acetic acid adsorbed on bare Ag(111), coverage 0.87 per nm², intact by rev-vdW-DF2 → shortest bond from adsorbate O to surface Ag 2.50 Å